| formula | symmetry | system | theory | remark | result |
|---|---|---|---|---|---|
| La3IrPt2 | C2/m | - | HSE | - | DOS within ~0.4 eV of EF 0.469 states/eV per atom |
| Cu9ZnGa2 | P4/mmm | neutral H interstitial, 48-atom cell | r2SCAN+rVV10 | - | DOS within ~0.4 eV of EF 0.265 states/eV per atom |
| tetragonal NiRh2O4 | - | - | r²SCAN | doubtful: the run may have ended in a false, metastable or unconverged electronic or spin state | DOS within ~0.4 eV of EF 0.368 states/eV per atom; spin polarisation near the Fermi level -93.39 %; maximum atom-resolved spin moment 1.492 Bohr magnetons |
| Mg2PtPd | Cmmm | neutral platinum vacancy, 32-atom simulation cell | r2SCAN+SOC | - | DOS within ~0.4 eV of EF 0.257 states/eV per atom |
| Zr3IrN | Cmcm | - | AM05 | - | DOS within ~0.4 eV of EF 0.623 states/eV per atom |
| MgTaIr2 | P4/mmm | neutral Ta vacancy, 32-atom cell | r²SCAN | - | DOS within ~0.4 eV of EF 0.392 states/eV per atom |
| Y2Pd6P3 | P31m | neutral antisite phosphorus on the palladium sublattice (10-fold site), 33-atom simulation cell | WC | - | DOS within ~0.4 eV of EF 0.419 states/eV per atom |
| Ta4V2Si5 | C2/c | substitutional germanium impurity at the silicon site (next to 3 Si, 5 Ta and 2 V), 1 out of 20 | GGA-PBEsol | - | DOS within ~0.4 eV of EF 0.546 states/eV per atom |